{"compound": "orthorhombic TlNbTi₂", "space_group": "Cmcm", "method": "r²SCAN", "incompressibility [GPa]": 125}
{"compound": "Y5C", "space_group": "R-3m", "method": "r²SCAN", "incompressibility [GPa]": 49}
{"compound": "triclinic MoBi₁₇Y₆O₃₆", "space_group": "P1", "method": "r²SCAN", "incompressibility [GPa]": 54}
{"compound": "tetragonal Si₂BAs", "space_group": "I4̄2d", "method": "r2SCAN+rVV10", "incompressibility [GPa]": 115}
{"compound": "monoclinic CoYBa₂O₅", "space_group": "P2₁/c", "method": "r²SCAN", "incompressibility [GPa]": 88}
{"compound": "triclinic RuBi₆O₁₂", "space_group": "P1̄", "method": "r²SCAN", "incompressibility [GPa]": 81}
{"compound": "rhombohedral Tm₂GeI₂", "space_group": "R3̄m", "method": "r2SCAN+rVV10", "incompressibility [GPa]": 29}
{"compound": "hexagonal GaFe₃Si₂", "space_group": "P6/mmm", "method": "PBEsol", "incompressibility [GPa]": 179}
{"compound": "monoclinic ZnCu₂SiO₄", "space_group": "Pc", "method": "r²SCAN", "incompressibility [GPa]": 99}
{"compound": "cubic OsCaRa₂O₆", "space_group": "Fm3̄m", "method": "r²SCAN", "incompressibility [GPa]": 120}
{"compound": "trigonal CaAs₂O₆", "space_group": "P3̄1m", "method": "r²SCAN", "incompressibility [GPa]": 133}
{"compound": "hexagonal InErO₃", "space_group": "P6₃cm", "method": "r²SCAN", "incompressibility [GPa]": 166}
{"compound": "tetragonal Au₄Ag₂Sr", "space_group": "I4/mmm", "method": "r²SCAN", "incompressibility [GPa]": 94}
{"compound": "hexagonal Al₂FeZr₆", "space_group": "P6̄2m", "method": "r2SCAN+rVV10", "incompressibility [GPa]": 103}
{"compound": "triclinic Sn₈TiZn₇Cu₁₆Se₂₄S₈", "space_group": "P1", "method": "r²SCAN", "incompressibility [GPa]": 66}
{"compound": "HgInPSe", "space_group": "R3m", "method": "r2SCAN+rVV10", "incompressibility [GPa]": 62}
{"compound": "trigonal AlFe₃Si₂", "space_group": "P3̄m1", "method": "r²SCAN", "incompressibility [GPa]": 252}
{"compound": "hexagonal AlTi₄C₃", "space_group": "P6₃/mmc", "method": "LDA", "incompressibility [GPa]": 193}
{"compound": "triclinic Fe₁₄Sr₁₄O₃₉", "space_group": "P1", "method": "r2SCAN+U", "incompressibility [GPa]": 142}
{"compound": "TiNiSi-type AlPdY", "method": "r²SCAN", "incompressibility [GPa]": 103}
{"compound": "BaSnO2", "space_group": "P21/c", "method": "r²SCAN", "incompressibility [GPa]": 52}
{"compound": "monoclinic InCd₂CuSe₄", "space_group": "Cm", "method": "r2SCAN+rVV10", "incompressibility [GPa]": 56}
{"compound": "orthorhombic Ga₂Rh₅As", "space_group": "Pbam", "method": "r²SCAN", "incompressibility [GPa]": 204}
{"compound": "trigonal Hf₃BN₂", "space_group": "P3̄m1", "method": "r²SCAN", "incompressibility [GPa]": 232}
{"compound": "rhombohedral Al₈Pt₆Mg", "space_group": "R3̄", "method": "r²SCAN", "incompressibility [GPa]": 157}
{"compound": "Ag2CdSiTe4", "space_group": "I-42m", "method": "r2SCAN+rVV10", "incompressibility [GPa]": 48}
{"compound": "orthorhombic Tl₂Hg₆Te", "space_group": "Fmmm", "method": "r²SCAN", "incompressibility [GPa]": 24}
{"compound": "monoclinic Zr₅RbS₈", "space_group": "C2/m", "method": "r²SCAN", "incompressibility [GPa]": 59}
{"compound": "Ruddlesden-Popper TiSr₂O₄", "method": "r²SCAN", "incompressibility [GPa]": 139}
{"compound": "hexagonal In₄Ni₂Sc₃", "space_group": "P6̄", "method": "r²SCAN", "incompressibility [GPa]": 92}
{"compound": "triclinic WCu₂O₄", "space_group": "P1̄", "method": "r²SCAN", "incompressibility [GPa]": 61}
{"compound": "rhombohedral Pd₂₀Te₇", "space_group": "R3̄", "method": "r2SCAN+rVV10", "incompressibility [GPa]": 135}